| Formula | Symmetry | Case | Method | Remark | Formation energy [eV] |
|---|---|---|---|---|---|
| Sn4Ge2Se3Te3 | Pm | neutral Ge vacancy (next to 1 Se and 5 Te), 24-atom cell, from the pure elements | r2SCAN+SOC | doubtful: it includes the strain energy of another functional's geometry | 0.1 |
| Al3Cu2 | P-3m1, trigonal | neutral interstitial hydrogen atom, 30-atom cell, Al-rich | r2SCAN meta-GGA | doubtful: it includes the strain energy of another functional's geometry | 0.9 |
| Al6TiTa | P-6m2, hexagonal | neutral aluminum monovacancy (site 2 of 2), 24-atom cell, from the pure elements | DFT (PBEsol) | - | 1.2 |
| MgCaZnO3 | P3m1 | neutral Zn vacancy, 24-atom cell, from the pure elements | MACE-MPA-0 (machine-learned potential) | - | 4.6 |
| PtSe2 | - | neutral selenium monovacancy in a sheet, 36-atom cell, Pt-rich | DFT (PBEsol) | - | 1.5 |
| magnesite (MgCO3) | R-3c, rhombohedral | neutral oxygen monovacancy, 40-atom cell, from the pure elements | PW91 | - | 5.0 |
| PtNi2 | Immm | neutral Pt vacancy, 27-atom cell, Pt-rich | DFT (PBEsol) | - | 2.0 |
| Si6CGe5 | Pmm2, orthorhombic | neutral carbon on the silicon site (site 4 of 4), 48-atom cell, from the pure elements | PET-OMAD-S (machine-learned potential) | - | 1.7 |
| SiGeC2 | P-4m2, tetragonal | neutral carbon monovacancy (next to 4 Si), 32-atom cell, from the pure elements | PBEsol+D3(BJ) | doubtful: it includes the strain energy of another functional's geometry | 4.2 |
| SnGeO4 | Cmmm | neutral O vacancy (next to 1 Ge and 2 Sn), 24-atom cell, from the pure elements | AM05 | doubtful: it includes the strain energy of another functional's geometry | 3.3 |
| CuPt-ordered GaInP2 | - | neutral gallium monovacancy, 28-atom cell, from the pure elements | r2SCAN meta-GGA | - | 3.8 |
| Nb3TaN4 | Pmm2, orthorhombic | neutral niobium monovacancy (site 3 of 3), 32-atom cell, from the pure elements | rev-vdW-DF2 | doubtful: it includes the strain energy of another functional's geometry | 2.3 |
| FeKF3 | I4/mcm, tetragonal | neutral potassium monovacancy, 30-atom cell, from the pure elements | DFT-LDA | doubtful: it includes the strain energy of another functional's geometry | 3.1 |
| ZnK4P2 | R-3m, rhombohedral | neutral zinc monovacancy, 28-atom cell, from the pure elements | r2SCAN meta-GGA | doubtful: it includes the strain energy of another functional's geometry | 3.1 |
| SnSi2Ge3 | Imm2, orthorhombic | neutral germanium monovacancy (next to 2 Ge and 2 Sn), 30-atom cell, from the pure elements | r2SCAN meta-GGA | doubtful: it includes the strain energy of another functional's geometry | 2.2 |
| Al2InScO6 | R3, rhombohedral | neutral indium monovacancy, 40-atom cell, from the pure elements | DFT (PBEsol) | - | 8.2 |